First-principles data

Cleavage fracture on a (111) plane decorated with Bi_Cu substitutional defects in copper (Fm-3m, no. 225) (bismuth sheet concentration 9.04/nm², equivalent to 1 in every 2 primitive planar cells, neutral supercell, split at an interlayer distance of 2.06 Å) was studied in PBEsol on rescaled r2SCAN geometries (remark: not checked against measurements; the guests by themselves already part the crystal), where its change in work of separation per Bi solute atom vs. the undoped crystal, without surface relaxation equals -1.49 eV, its critical stress σc for rigid cleavage, estimated at the r²SCAN peak-stress opening equals 7.62 GPa and its peak traction change Δσ_max/σ_max,0 relative to the pure crystal (estimated at the r²SCAN peak opening) equals -67.7 %.